Crystal	System	Theory	Remark	Shift of the top interface's electron barrier from the stoichiometric interface's [eV]
a shorted capacitor of polar (Pca21) Hf0.5Zr0.5O2 (111) between Pt(111) electrodes	6 cation planes thick, ordered alloy, fcc Pt strained to fit the film, abrupt single-domain model, polarization counted from cubic fluorite, with 1/2 H added for each outermost cation at its top interface, polarized away from the top interface	r2SCAN+rVV10	not checked against measurements; an electrode reconstructed in the reference capacitor	-0.32
FE Hf₀.₅Zr₀.₅O₂(001) (Pca2_1) between Si-terminated CoSi₂(001) plates with no voltage across them	8 cation planes thick, ordered alloy, fluorite-type CoSi2 strained to fit the film, abrupt single-domain model, polarization counted from cubic fluorite, with 1/2 O removed and 1/2 N added for each outermost cation at its top interface, polarized toward the top interface	LDA on r2SCAN+rVV10 geometries	not checked against measurements; the electrode is strained by up to 5.1%	0.49